Calculations on PbIn2PuO8 (Cmmm) with r²SCAN shifted to the HSE06 gap yield a long-wavelength index of refraction of 2.27, an electronic dielectric constant of 5.16, a refractive index at 589 nm of 2.45, an optical anisotropy Δn in the long-wavelength limit of 0.270, a Δn(589 nm) of 0.419 and a direct absorption onset at α = 1 μm⁻¹ of 2.24 eV.